According to r2SCAN, orthorhombic BaTlO2Br (Cmcm) has a formation enthalpy of -1.72 eV per atom.
According to r2SCAN, CuMg14ZnO16 (P4/mmm) has a formation enthalpy of -2.73 eV per atom.